Computed values

formula  space group  system  theory  remark  A(¹¹B) principal value (smallest in magnitude) [MHz]  boron-11 HFC principal value (second largest in magnitude) [MHz]  boron-11 HFC principal value (largest in magnitude) [MHz]  core spin-polarisation contribution to the ¹¹B Fermi contact term [MHz]
BN  F-43m  Si on B's site next to a vacancy of B, charge 0, spin 1, about Cs symmetry, nucleus: B with 4 N at 1.51 to 1.58 Å, 4.1 Å from the atom with the most spin, mean of 2 alike  DFT-HSE06  in a test radical the isotropic part was over 25% off the all-electron value  -3.97  -7.42  -8.08  0.57